Computed values

| Formula | Symmetry | Case | Theory | 100 × F<sub>cubic</sub>/F<sub>harmonic</sub> at classical thermal displacements | Four-phonon percentage of the total scattering rate of heat-carrying phonons | Percent of lattice heat conduction due to interband phonon tunneling |
|---|---|---|---|---|---|---|
| CoCr(BO3)2 | R-3 | at 600 K | r2SCAN+U | 16 | 5 | 3 |
| rubidium copper gallium fluoride (RbCuGaF<sub>6</sub>) | C2 | at a temperature of 300 K | r²SCAN | 21 | 16 | 21 |
| AgInGeS4 | I-4 | at 600 K | r2SCAN+rVV10 | 27 | 34 | 15 |
| La<sub>2</sub>O<sub>2</sub>Te (lanthanum oxytelluride) | I4/mmm | at a temperature of 300 K | r²SCAN | 14 | 13 | 1 |
| AgGaSSe | I2<sub>1</sub>2<sub>1</sub>2<sub>1</sub> | at a temperature of 300 K | r²SCAN | 22 | 26 | 25 |
| CaZrO<sub>3</sub> (calcium zirconate) | R-3 | at a temperature of 300 K | r²SCAN | 14 | 4 | 3 |
| CuO<sub>6</sub>PdTe | C2/c | at a temperature of 600 K | r²SCAN | 19 | 18 | 9 |
| yttrium gallium oxide (Y<sub>3</sub>GaO<sub>6</sub>) | Cmc2<sub>1</sub> | at a temperature of 300 K | r²SCAN | 16 | 5 | 8 |
| B<sub>2</sub>O<sub>6</sub>SiSr | R-3 | at a temperature of 300 K | r²SCAN | 12 | 5 | 3 |
| AlF3 | Im-3 | at 300 K | r²SCAN | 13 | 7 | 7 |
| LaFe<sub>3</sub>(BO<sub>3</sub>)<sub>4</sub> (lanthanum iron borate) | R32 | at a temperature of 300 K | r2SCAN+U | 13 | 16 | 13 |
| S<sub>8</sub>Sb<sub>3</sub>Ta | R-3m | at a temperature of 300 K | r2SCAN+rVV10 | 18 | 10 | 8 |
| Zn2TiO4 | P4322 | at 300 K | r²SCAN | 17 | 9 | 14 |
| monoclinic terbium niobate | - | at a temperature of 600 K | r²SCAN | 20 | 14 | 23 |
| nickel platinum fluoride (NiPtF<sub>6</sub>) | R-3 | at a temperature of 300 K | r2SCAN+U | 17 | 7 | 3 |
| CrCuO<sub>6</sub>Te | P4<sub>2</sub>nm | at a temperature of 600 K | r²SCAN | 22 | 11 | 10 |